Calculated properties

## amorphous SiO2 bearing 4.1 silicon-bound CH3 groups per square nanometer, surface O atom (bonded to 2 Si, and to Hf of the adsorbate; 2.4 Å below the adsorbate-free surface's top heavy atom) beside intact adsorbed Hf(OMe)4, adsorbed at an areal density of 0.69/nm²
r2SCAN+rVV10 results
remark: one small patch, and a learned potential made the glass
shortest O–Si bond length: 1.65 Å
maximum bond distance r_max(O–Si): 1.82 Å
O(surface)-Hf(adsorbate) bond distance: 2.20 Å

## TiSi2(001) (Strukturbericht C54, clean surface), O atom (bonded to 2 Si and Ti of the surface) of reacted O3 (split into 3 × O (on Si and Ti)), adsorbed at an areal density of 0.64/nm²
r2SCAN+rVV10 results
remark: the thin slab distorts; the surface is metastable, as it has a lower form; other products may be lower
minimum O–Si bond distance to the substrate: 1.71 Å
distance from O to the farthest surface Si atom bonded to it: 1.74 Å
adsorbate–substrate bond distance d(O–Ti): 2.17 Å
vertical offset Δz from the highest non-H atom of the pre-adsorption surface: 0.8 Å

## bare, unpassivated NiSi(010) (space group No. 62, Pnma setting, b shortest), O atom (bonded to 2 Si of the surface) of adsorbed atomic O, adsorbed at an areal density of 0.89/nm²
r2SCAN+rVV10 results
remark: the thin slab distorts; the surface is metastable, as it has a lower form; a bond of the surface opens
minimum O–Si bond distance to the substrate: 1.70 Å
distance from O to the farthest surface Si atom bonded to it: 1.71 Å
vertical offset Δz from the highest non-H atom of the pre-adsorption surface: 1.1 Å

## adsorbate-free CoSi2(111) cut to expose an intact Si-Co-Si sandwich layer, O atom (bonded to 2 Si of the surface) of reacted N2O (split into N2 (on Co) and O (on Si)), adsorbed at an areal density of 0.91/nm²
r2SCAN+rVV10 results
remark: other products may be lower
minimum O–Si bond distance to the substrate: 1.71 Å
distance from O to the farthest surface Si atom bonded to it: 1.74 Å
vertical offset Δz from the highest non-H atom of the pre-adsorption surface: -0.6 Å

## Si0.5Ge0.5(100)-(2×1), with one H on each dimer atom, O atom (bonded to 2 Si of the surface) of reacted N2O (split into N2 (with no bond to the surface) and O (on Si)), coverage 0.82 per nm²
r2SCAN+rVV10 results
remark: one random arrangement of the alloy; other products may be lower
minimum O–Si bond distance to the substrate: 1.64 Å
distance from O to the farthest surface Si atom bonded to it: 1.65 Å
vertical offset Δz from the highest non-H atom of the pre-adsorption surface: -0.1 Å

## (2×1)-reconstructed Si(100) surface with one Si–OH and one Si–H per dimer, all Si–OH on the same side of the row, surface O atom (bonded to 2 Si; 1.4 Å below the adsorbate-free surface's top heavy atom) beside reacted H2O2 (split into 2 × OH (on Si)), adsorbed at an areal density of 0.85/nm²
r2SCAN+rVV10 results
remark: other products may be lower
shortest O–Si bond length: 1.63 Å
maximum bond distance r_max(O–Si): 1.66 Å